Simulation summary

HSE06 ΔSCF predicts that an added F atom (bonded to 1 Si at 1.60 Å; 0.4 Å into the amorphous Al2O3 from the interface) at a Si dangling bond (backed by two Si and one O) with added F (charge 0; 0.2 Å into the Si from the interface) in a stack of Al2O3/Si(001) interface (remark: atoms' shifts narrowly missed their lab check; one small model of the interface) has a Si-VBM-referenced F 1s binding energy Eb with single-line calibration to experiment of 685.11 eV. r2SCAN ΔSCF on r2SCAN+rVV10 geometries gives an F atom (in F4S, which has no bond to the surface; bonded to S; accepting an H bond from N; one of 2 alike) of reacted SF6 (split into F4S (with no bond to the surface) and 2 × F (on Ti)) on TiN(111), with a full layer of NH in the places of the next N (coverage 1.08 per nm²) (remark: its lab check passed, but had no case like this; an idealized termination; other products may be lower; a charge-transfer final state, so the main line may lie higher) a F 1s BE (vs. EF, one-point calibration to experiment) of 685.42 eV. HSE06 ΔSCF on r2SCAN+rVV10 geometries gives an F atom (bonded to Si; F-Si 1.63 Å) of intact adsorbed SiF4 on pristine monoclinic HfO2(-111) (coverage 0.76 per nm²) (remark: its lab check passed, but had no case like this; at best metastable, as a reacted form is lower) a F 1s core ionization energy (relative to the vacuum level of the surface with no adsorbate, calibrated using one experimental peak) of 690.65 eV. PBEsol ΔSCF on r2SCAN+rVV10 geometries gives a surface F atom (bonded to Al; 0.1 Å below the adsorbate-free surface's top heavy atom; F-Al 1.66 Å; one of 4 alike) beside intact adsorbed aniline on (0001) surface of AlN with three fluorine atoms for every four outermost aluminum atoms (coverage 1.00 per nm²) (remark: its lab check passed, but had no case like this; the slab has an unscreened polarization field; the slab's own field lowers the top's lines by roughly 0.55 eV against the substrate's; a bond of the surface opens) a F 1s core ionization energy (relative to the vacuum level of the surface with no adsorbate, calibrated using one experimental peak) of 690.30 eV. PBEsol ΔSCF on r2SCAN+rVV10 geometries gives an F atom (bonded to Si) of intact adsorbed SiF4 on bare cubic TaN(100), distorted (coverage 0.65 per nm²) (remark: its lab check passed, but had no case like this; the thin slab distorts; the surface is metastable, as it has a lower form; partly dissociated, with a bond stretched by over 18%; the slab is probably too thin, so it may be 0.4 eV off) a F 1s BE (vs. EF, one-point calibration to experiment) of 685.99 eV. HSE06 ΔSCF gives an added F atom (bonded to 1 Si at 1.61 Å; 0.9 Å into the amorphous HfO2 from the interface) at a Si dangling bond (backed by three Si) with added F (charge 0; 0.1 Å into the amorphous HfO2 from the interface) in a stack of HfO2 on Si(001) (remark: atoms' shifts narrowly missed their lab check; one small model of the interface) a Si-VBM-referenced F 1s binding energy Eb with single-line calibration to experiment of 684.94 eV. r2SCAN ΔSCF on r2SCAN+rVV10 geometries gives an F atom (in F5W; bonded to W; F-W 1.90 Å; one of 4 alike) of the adsorbed product of the step WF6 → WF5* + F* on clean InAs(110) (coverage 0.64 per nm²) (remark: its lab check passed, but had no case like this; the product may have lower forms; less sure, as electrons probably drifted into a level that the hole pulls down) a F 1s core ionization energy (relative to the vacuum level of the surface with no adsorbate, calibrated using one experimental peak) of 689.98 eV. r2SCAN ΔSCF on r2SCAN+rVV10 geometries gives an F atom (bonded to 3 Cu of the surface) of the adsorbed product of the step MoF6 → MoF5* + F* on bare Cu(111) (coverage 1.14 per nm²) (remark: its lab check passed, but had no case like this; may be in another magnetic state; the product may have lower forms) a F 1s BE (vs. EF, one-point calibration to experiment) of 682.54 eV.